Simulation summary

## O vacancy decorated with NH near the interface of amorphous HfO2 on amorphous In2O3, in the amorphous HfO2, 2.0 Å away from interface 1
DFT-HSE06 results
remark: one site in one model; a lower structure may be missing; the passivant doesn't stay bonded at the defect; includes a wider rearrangement of the stack; not checked against measurements
energy of the passivating reaction with atom exchange against N2 and H2 molecules (negative when exothermic), Fermi level mid-gap in amorphous In2O3: -0.56 eV
ΔE for passivation by NH3 with H2 released, negative if exothermic, EF at mid-gap of a-In2O3: 0.55 eV

## O vacancy decorated with NH near the interface of amorphous Al2O3 on amorphous InGaZnO4, in the amorphous InGaZnO4, 0.7 Å away from interface 2
HISS results
remark: one site in one model; a lower structure may be missing; the passivant doesn't stay bonded at the defect; includes a wider rearrangement of the stack; not checked against measurements
energy of the passivating reaction with atom exchange against N2 and H2 molecules (negative when exothermic), Fermi level mid-gap in amorphous InGaZnO4: 0.87 eV
ΔE for passivation by NH3 with H2 released, negative if exothermic, EF at mid-gap of a-InGaZnO4: 2.10 eV

## oxygen vacancy complexed with NH in the vicinity of the SiO2/InGaZnO4 interface (both amorphous, model 2), in the amorphous InGaZnO4, 0.5 Å away from interface 1
DFT-r2SCAN results
remark: one site in one model; includes a wider rearrangement of the stack; a lower structure may be missing; not checked against measurements
energy of the passivating reaction with atom exchange against N2 and H2 molecules (negative when exothermic), Fermi level mid-gap in amorphous InGaZnO4: -0.05 eV
ΔE for passivation by NH3 with H2 released, negative if exothermic, EF at mid-gap of a-InGaZnO4: 0.94 eV